DFT results

* periodic (110) heterostructure of rutile-structured TiO2 and SiO2, 1 and 3 cation planes in turn, stress-free, space group Pmm2, the ideal rutile cell's axes a ≤ b: GGA-PBEsol (remark: the same calculation in PBEsol on the r2SCAN+rVV10 structure missed its lab check; its symmetry isn't settled) clamped-ion permittivity ε_∞,a 4.35, electronic dielectric constant ε_∞ along b 4.35, cc component of the high-frequency dielectric tensor ε_∞ 4.89
* CCHCC on Ru(0001): optB88-vdW//rev-vdW-DF2 (remark: the same calculation in rev-vdW-DF2 missed its lab check) energy of formation from CH4(g) and H2(g) 4.96 eV
* gadolinium-doped tetragonal HfO2 (space group P42/nmc) with Gd on 6.25% of its cation sites and compensating vacancies on 1.56% of its O sites, zero stress, one Hf30Gd2O63 special quasirandom structure (SQS): r²SCAN+rVV10 (remark: the cell is held, and may deform if free) Z*(Gd), mean 4.04 e, Z*(Hf), mean 5.25 e, Z*(O), mean -2.63 e
* gas-phase reaction BEt3 + H2S → BEt2(SH) + C2H6: ωB97M-V//PBE0-D3(BJ) (remark: not checked against measurements) ΔH_rxn at 298 K -80.3 kJ mol⁻¹, reaction Gibbs free energy at 298 K and 1 bar -81 kJ mol⁻¹, reaction Gibbs free energy at 500 K and 1 bar -81 kJ mol⁻¹, reaction Gibbs free energy at 700 K and 1 bar -82 kJ mol⁻¹